DFT results

OH-terminated amorphous SiO2 (4.1 OH nm⁻²), tetrakis(tert-butoxo)hafnium adsorbed on a full inhibitor layer of acetic acid (bound by AcOH + OH* → C2H3O2* + H2O; 3.4 per nm²), 1.45 nm² surface unit cell, gas-phase pressure of 10 Pa
functional: transition-state theory on optB88-vdW//r2SCAN+rVV10
remark: not checked against measurements; one patch of a glass that a learned potential made; the slab has a lower form; with estimated vibrations
common logarithm of the fraction of sites occupied by the intact molecule at equilibrium at 250 °C, disregarding reactions: -4.0